DFT results

Task: estimate the r2SCAN result for the (1 0 1) facet of La2 O2 Sn3 Y4 in I4/mmm (9.1 Å film).
Answer: average distance from each atom to its closest neighbor 2.608 Å, distance between the top and bottom atomic planes of the slab 8.466 Å and shortest interatomic contact 2.322 Å

Task: estimate the r2SCAN result for ordered Hf$_{0.75}$Zr$_{0.25}$O$_2$ in Pmm2.
Answer: unit-cell parameter a 3.572 Å, cell parameter along the b axis 7.142 Å and lattice parameter c 5.187 Å

Q: What does r2SCAN give for Pb19 S15 Se6 Sn2 in P1 (close pair) (remark: doubtful: it includes the strain energy of another functional's geometry)?
A: The pair binding energy (negative = bound) is -0.047 eV.

Q: What does LDA give for the (0 1 0) facet of Cd1 K2 O2 in Pbcn (12.3 Å film)?
A: The specific surface energy is 0.8 J m⁻².

Task: estimate the r2SCAN+SOC result for the (11$\bar{2}$0) facet of Al2 Cu1 Pt1 Ti2 in P$\bar{6}$m2 (6.5 Å film) (remark: doubtful: it includes the strain energy of another functional's geometry).
Answer: specific surface energy 1.9 J m⁻²

Q: What does PBEsol+DMFT give for the (100) surface of IrPdZnSn in I-4m2 (6.2 Å film)?
A: The largest paramagnetic-state d-shell local moment at long times is 0.022 μB, the largest instantaneous d-electron local moment is 0.662 μB and the mass enhancement factor is 1.005.

Task: estimate the BEEF-vdW result for the (1 1 0) facet of Ga4 Mg2 Zn3 in Fmmm (4.4 Å film).
Answer: calculated bandgap 0.0 eV

Q: What does LDA give for the (1 0 0) facet of ordered Ga$_{0.2}$Al$_{0.8}$N in I$\bar{4}$ (10.4 Å film)?
A: The conduction band minimum below the vacuum level is 5.2 eV.

Q: What does r2SCAN+SOC give for the (101) surface of La3Ta2N6 in I4/mmm (7.9 Å film) (remark: doubtful: the gap is so narrow that the bands may be crossed or inverted)?
A: The calculated minimum vertical band gap is 0.037 eV.

Q: What does MACE-MPA-0 (machine-learned potential) give for Al2 Ga3 N2 P3 in I$\bar{4}$m2?
A: The lowest zone-center optical phonon frequency (negative if imaginary) is 79.00 cm⁻¹.

Q: What does MACE-MPA-0 (machine-learned potential) give for Al1 In1 O6 Sc2 in Cm?
A: The formation energy per atom is -2.9 eV/atom.

Q: What does r2SCAN give for the (1 1 0) facet of vanadium monoboride (VB) in I4$_1$/amd (6.3 Å film)?
A: The average distance from each atom to its closest neighbor is 1.975 Å, the distance between the top and bottom atomic planes of the slab is 5.170 Å and the shortest interatomic contact is 1.753 Å.

Q: What does PBEsol give for Co2 Cu5 Ni1 in Pmm2?
A: The N(E) within ~0.4 eV of E$_F$ is 0.786 states/eV per atom, the degree of spin polarisation around E$_F$ is -40.43 % and the max. atomic spin moment m$_s$ is 1.617 μB.

Q: What does PET-OMat-S (machine-learned potential) give for the (1 0 0) facet of Cl1 Mn1 O3 Sr2 in P4/nmm (5.8 Å film)?
A: The specific surface energy is 0.8 J m⁻².

Q: What does HSEsol give for the (100) surface of GeSc2Te4 in I-4m2 (14.6 Å film)?
A: The ionisation energy is 5.1 eV.

Q: What does r2SCAN give for neutral Sn on the In site in In3 Pt1 Sn2 Sr3 in P31m (27-atom cell)?
A: The N(E) within ~0.4 eV of E$_F$ is 0.329 states/eV per atom.

Q: What does r2SCAN give for a neutral missing O atom (site 3 of 3) in Ba1 Co1 O8 S2 in C2/m (36-atom cell)?
A: The average outward displacement of the defect's nearest neighbors is -0.186 Å and the maximum displacement of a host atom from its unrelaxed position is 0.204 Å.

Task: estimate the WC result for potassium chloride (KCl).
Answer: calculated maximum bandgap in the neighbourhood of the Fermi energy 5.119 eV and calculated energy separation between the highest filled and lowest empty states 5.119 eV
In the lab, KCl (Fm-3m) shows a band gap of 8.5 eV (rock-salt, approximate).

Task: estimate the PBEsol result for the (1 1 0) facet of Bi2 Ni1 in Pa$\bar{3}$ (4.6 Å film).
Answer: calculated bandgap 0.0 eV

Q: What does r2SCAN give for neutral Ge on the Al site in Al1 Co6 Ge1 in P4/mmm (32-atom cell, from the pure elements) (remark: doubtful: it includes the strain energy of another functional's geometry)?
A: The defect formation energy is 0.8 eV.

Q: What does HSE06 give for the (10$\bar{1}$0) facet of Cu1 Rh3 Ti2 in P$\bar{3}$m1 (11.1 Å film)?
A: The work function is 4.0 eV.

Q: What does AM05 give for a K substitutional on Sr in Ba5 Ca5 Sr2 in C2/m (1 in 6)?
A: The N(E) within ~0.4 eV of E$_F$ is 1.220 states/eV per atom.

Task: estimate the SevenNet-0 (machine-learned potential) result for S2 Sc3 in R$\bar{3}$c.
Answer: formation energy per atom -1.5 eV/atom

Task: estimate the PET-OMat-S (machine-learned potential) result for the (1 0 0) facet of Ga1 Ge1 Ir2 La1 in P4/nmm (6.3 Å film).
Answer: specific surface energy 1.3 J m⁻²

Q: What does PBEsol+SOC give for the (110) surface of TiNb2V in F-43m (4.5 Å film) (remark: doubtful: it includes the strain energy of another functional's geometry)?
A: The specific surface energy is 2.2 J m⁻².

Q: What does rMS-RPBEl give for L10 NiFe in P4/mmm?
A: The N(E) within ~0.4 eV of E$_F$ is 0.641 states/eV per atom, the degree of spin polarisation around E$_F$ is -49.43 % and the max. atomic spin moment m$_s$ is 2.774 μB.
As measured, Fe0.5Ni0.5 (alloy, Fm-3m) has an ordered moment of 2.6 μB (for Fe, neutron diffraction and magnetometry).

Task: estimate the GAM result for the (1 0 0) facet of B2 C2 Ca1 in I4/mcm (8.0 Å film).
Answer: ionisation energy 4.9 eV

Task: estimate the HSE12s result for the (1 1 0) facet of Al1 Ir1 Mg1 Rh1 in F$\bar{4}$3m (8.5 Å film) (remark: doubtful).
Answer: N(E) within ~0.2 eV of E$_F$ 0.408 states/eV per atom

Q: What does r2SCAN give for Cu2SnTe3 in Cm?
A: The N(E) within ~0.4 eV of E$_F$ is 0.172 states/eV per atom.

Task: estimate the r2SCAN result for neutral C at an interstitial site in Ni1 Pd3 Sb8 in R$\bar{3}$ (24-atom cell).
Answer: maximum displacement of a host atom from its unrelaxed position 0.473 Å

Q: What does r2SCAN+SOC give for the (1 0 0) facet of Al2 Ga1 V5 in I4/mmm (9.1 Å film) (remark: doubtful: it includes the strain energy of another functional's geometry)?
A: The specific surface energy is 2.1 J m⁻².

Task: estimate the r2SCAN+D3(BJ) result for a sheet of CaMgSbI in R-3m (2 layers).
Answer: harmonic average of the effective mass of holes over crystal directions 0.327 m_e